Simulation summary

interstitial H near the interface of SiO2 on Si(111), 2.0 Å into the amorphous SiO2 from interface 1, bonded to 1 O at charge +1, bonded to 1 Si at charge -1; HISS (remark: one site in one model; its rebonding leaves an atom further out short of a bond; the defect moves or rebonds away from this site; the same calculation in HSE06 missed its lab check); Et − Ev (+1/0), Si: 0.78 eV